Calculated properties

Task: estimate the DFT (r2SCAN) result for one Cl atom replacing one O atom in a-InGaZnO4 (at an O site originally bonded to Ga at 1.83 Å, In at 2.11 Å, In at 2.18 Å, In at 2.27 Å) (remark: a learned potential made the glass; not checked against measurements; one site in one model; a lower form of another sort isn't counted).
Answer: reaction energy for filling the oxygen vacancy with ½Cl2 (charge state 0 → +1, Fermi level at the CBM, negative if favorable) -1.26 eV and reaction energy for filling the oxygen vacancy with ½Cl2 (charge state +2 → +1, Fermi level at the CBM, negative if favorable) -1.37 eV